Simulation summary

At the r2SCAN+rVV10 level, Br-covered Cu(110) at a coverage of 11.2 Br atoms/nm², starting from the clean surface (0.72 nm² slab cell) (remark: a rebuilt layer, which a real surface needn't reach; from a provisional projection) shows a mean ICOHP for Br-Cu pairs where the added Br binds to 2 Cu of -1.89 eV and a mean ICOBI per Br–Cu bond, added Br with 2 Cu neighbors of 0.29.